{"compound": "Y2CuAl8", "space_group": "P4/mmm", "method": "DFT-r2SCAN", "bulk modulus [GPa]": 82}
{"compound": "Ba2LaTaO6", "space_group": "C2/m", "system": "(11-1) surface", "method": "band alignment (HSE06, as a correction to r2SCAN)", "remark": "edges about 1.0 eV deeper on a face of like energy", "ΔE_c relative to GaN (HSE06) [eV]": 3.01, "HSE06 hole injection barrier from GaN [eV]": -1.09, "lower of the electron and hole barriers from GaN (HSE06, most stable facet) [eV]": -1.09}
{"compound": "orthorhombic CrVO4", "space_group": "Cmcm", "method": "DFT-HSE06", "theoretical smallest valence-to-conduction band separation at the same k-point [eV]": 3.96}
{"compound": "monoclinic Cs2SiSe4", "space_group": "C2/m", "method": "DFT-HSE06", "theoretical smallest valence-to-conduction band separation at the same k-point [eV]": 2.97}
{"compound": "tetragonal Nb8Rh", "space_group": "I4/mmm", "method": "DFT-r2SCAN", "shear modulus of elasticity [GPa]": 55, "modulus of elasticity [GPa]": 151}
{"compound": "trigonal Li2SnN2", "space_group": "P-3m1", "method": "DFT-HSE06", "theoretical smallest valence-to-conduction band separation at the same k-point [eV]": 3.44, "theoretical electronic band gap E_g with SOC included [eV]": 3.18}
{"compound": "triclinic Cu3V2O8", "space_group": "P-1", "method": "DFT-HSE06", "remark": "the magnetic order is undecided", "largest atom-resolved magnetic moment [Bohr magnetons]": 0.75, "volume magnetization μ_0M [T]": 0.00}
{"compound": "orthorhombic AgPTe", "space_group": "Pnma", "system": "neutral silver vacancy", "method": "DFT-r2SCAN", "vacancy-induced change in total magnetic moment [Bohr magnetons]": 0.00}
{"compound": "monoclinic Mg2NbN3", "space_group": "C2/c", "method": "DFT-r2SCAN", "frequency shift per unit pressure of the highest Gamma-point phonon [cm⁻¹ per GPa]": 4.05, "mode Grüneisen parameter of the highest-frequency zone-center phonon": 0.80, "pressure derivative of the highest Raman-active phonon frequency [cm⁻¹ per GPa]": 4.05, "lowest mode Grüneisen parameter among Γ-point phonons above 50 cm⁻¹": 0.61, "bulk modulus under hydrostatic pressure [GPa]": 157, "highest zone-centre vibrational wavenumber excluding the longitudinal-optical (LO) shift [1/cm]": 795}
{"compound": "inverse spinel Zn2SnO4", "space_group": "Imma", "method": "DFT-HSE06", "theoretical smallest valence-to-conduction band separation at the same k-point [eV]": 2.82}
{"compound": "monoclinic Sr2Sc2O5", "space_group": "C2/m", "method": "DFT-r2SCAN", "volume per atom [Å3/atom]": 14.8}
{"compound": "triclinic Zn8Ge4Si4AsP15", "space_group": "P1", "method": "r2SCANh", "theoretical bandgap energy [eV]": 1.89}